First-principles data

Task: estimate the WC result for pyrite-type MgO$_{2}$ (uniaxial strain ε = -3% along [001]).
Answer: strain energy 5.922 meV/atom and uniaxial stress σ (positive in tension) -6.658 GPa